When Sc6Ru5Sn (Immm) is calculated with r2SCAN+D3(BJ), the volume per atom is 16.9 Å^3/atom.

We ran HSE06 on Hf1 Mg1 Sc2 (P4/mmm) and found that its near-Fermi-level density of states (DOS, window half-width ≈ 0.4 eV) is 0.719 states/eV per atom.

We ran PBEsol on the (010) facet of La1 Pd1 Si1 Zn2 (Imm2) (t_film = 8.6 Å) (remark: doubtful) and found that its near-Fermi-level density of states (DOS, window half-width ≈ 0.2 eV) is 0.523 states/eV per atom.

We ran r2SCAN+D3(BJ) on Se substituting for I (site 1 of 2) in NbBr2I2 (Immm) (1 in 16) and found that its theoretical widest DOS gap near the Fermi level EF is 0.759 eV and its theoretical energy of the lowest unoccupied state relative to the highest occupied state is 0.759 eV.

When a neutral Ga-on-In antisite (site 2 of 6) in In6GaP6Sb (Cm) (42-atom cell) is calculated with r²SCAN, the average outward relaxation of the first-neighbor shell around the defect is -0.142 Å and the largest displacement of a host atom is 0.148 Å.

When Ta5TiFe2 (P-4m2) is calculated with HSE06, the theoretical energy band gap is 0.00 eV.

We ran MACE-MPA-0 (machine-learned potential) on the (100) surface of CaIr2In7 (I4/mmm) (4.6 Å film) and found that its γ_surf is 0.70 J/m².

When the point defect Va_Rh^0 (site 2 of 2) in Ba2 Rh1 (P-3m1) (36-site supercell) is calculated with HSE06, the near-Fermi-level density of states (DOS, window half-width ≈ 0.4 eV) is 0.575 states/eV per atom.

We ran HSE06 on the (001) facet of Al5 Ga2 N7 (C2/m) (t_film = 12.8 Å) and found that its ionization potential is 5.67 eV.

We ran r2SCAN+rVV10 on the (0001) surface of IrAl3 (P63/mmc) (7.7 Å film) and found that its theoretical energy band gap is 0.00 eV.

When the (010) surface of Cu2GeTe3 (Imm2) (18.8 Å film) is calculated with HSE06, the workfunction is 4.80 eV.

When Cu3 Ir2 Ru3 (P-3m1) is calculated with vdW-DF-cx (remark: doubtful: it includes the strain energy of another functional's geometry), the heat of formation is 0.12 eV atom⁻¹.

We ran PET-MAD-S 1.6 (machine-learned potential) on Y3CuAg2Al3 (P-62m) and found that its volume per atom is 20.7 Å^3/atom.

We ran PET-OMat-S (machine-learned potential) on the (100) surface of AuGa (Pnma) (12.1 Å film) and found that its γ_surf is 0.66 J/m².

When a neutral Si vacancy (site 1 of 2) in SiO2 (Pmma) (36-atom cell) is calculated with v2-sregTM, the total spin magnetic moment of the cell is 3.998 Bohr magnetons and the highest spin moment of any atom is 0.769 Bohr magnetons.

When a thin (010)-oriented layer of Au4 Pd1 Sc1 (thickness: approx. 9 Å, indexing: ordered cell, substitution: Zn for outermost Au) is calculated with HSE06, the near-Fermi-level density of states (DOS, window half-width ≈ 0.2 eV) is 0.394 states/eV per atom.

We ran PBEsol+U+D3(BJ) on C1 Na1 Np1 O5 (Pmn2_1) and found that its theoretical energy of the lowest unoccupied state relative to the highest occupied state is 3.790 eV.

We ran PBEsol on V3Cr2Ru (P4/mmm) and found that its frequency of the lowest Γ-point optical mode (negative values denote imaginary frequencies) is 98.16 cm-1.

When Ir1 Ta4 W3 (Pmmm) is calculated with PBEsol, the near-Fermi-level density of states (DOS, window half-width ≈ 0.4 eV) is 0.524 states/eV per atom, the arithmetic mean of the Voigt and Reuss shear moduli is 110.9 GPa, the isotropic Young's modulus in the Voigt–Reuss–Hill (VRH) scheme is 292.9 GPa and the ν_VRH is 0.321.

We ran PBEsol on the point defect Va_Ga^0 in Co1 Fe1 Ga1 V1 (F-43m) (relative to the pure elements, supercell of 32 atoms) and found that its defect formation enthalpy ΔHf is 2.67 eV.

When Ba1 Si2 (P4_332) is calculated with PET-OMAD-S (machine-learned potential), the heat of formation is -0.40 eV atom⁻¹. As measured, Ba1 Si2 (Pnma) has a formation enthalpy of -36.6 kcal/mol (298 K).

When the (11-20) facet of Al1 N2 W1 (P3m1) (t_film = 7.5 Å) is calculated with optB86b-vdW, the near-Fermi-level density of states (DOS, window half-width ≈ 0.2 eV) is 0.206 states/eV per atom.

When Ag6 Au5 Sn1 (Immm) is calculated with PBEsol, the heat of formation is -0.07 eV atom⁻¹.

We ran LDA on the point defect As_Se in ordered CaSe0.5Te0.5 (P4/mmm) (x_As = 25%) (remark: doubtful) and found that its total spin magnetic moment of the cell is 0.000 Bohr magnetons.

When the (111) facet of B1 Pd6 Zn2 (Fm-3m) (t_film = 13.7 Å) is calculated with PBEsol (remark: doubtful), the workfunction is 4.92 eV.

We ran LDA on orthorhombic Ba2SiO4 (Pnma) (remark: doubtful: it includes the strain energy of another functional's geometry) and found that its heat of formation is -3.28 eV atom⁻¹. Experiment gives Ba2SiO4 (Pnma) a formation enthalpy of -549.03 kcal/mol (298 K).

When As1 Nb1 O4 (P-1) is calculated with SevenNet-0+D3(BJ) (machine-learned potential), the volume per atom is 13.6 Å^3/atom.

When Al5 As5 In2 Sb2 (Cm) is calculated with LDA, the theoretical widest DOS gap near the Fermi level EF is 0.304 eV and the theoretical energy of the lowest unoccupied state relative to the highest occupied state is 0.304 eV.

When GaAl2C (P63/mmc) is calculated with HSE06, the near-Fermi-level density of states (DOS, window half-width ≈ 0.4 eV) is 0.156 states/eV per atom.

We ran HSE06 on the point defect Va_Sn^0 in Pd1 Sn1 Y1 (P31m) (relative to the pure elements, supercell of 27 atoms) (remark: doubtful: it includes the strain energy of another functional's geometry) and found that its defect formation enthalpy ΔHf is 2.62 eV.

When a thin (100)-oriented layer of Al2 O1 Y4 (thickness: approx. 11 Å, indexing: ordered cell, substitution: Sc for outermost Y) is calculated with PBEsol, the near-Fermi-level density of states (DOS, window half-width ≈ 0.2 eV) is 0.852 states/eV per atom.

When the (101) facet of Cu1 Mg4 Pt5 (P4/mmm) (t_film = 11.6 Å) is calculated with r2SCAN+SOC (remark: doubtful: it includes the strain energy of another functional's geometry), the γ_surf is 1.92 J/m².